{"compound": "CCHCHCHC(C)CHC on CN-precovered Ru(0001) (2.0 CN/nm²)", "system": "supercell area of 1.02 nm²", "method": "RPBE//rev-vdW-DF2", "remark": "the same calculation in rev-vdW-DF2 missed its lab check on clean surfaces", "formation energy (reference species: CH4(g), H2(g)) [eV]": 10.28, "weakening of adsorption relative to the clean surface (positive if weaker) [eV]": 0.23}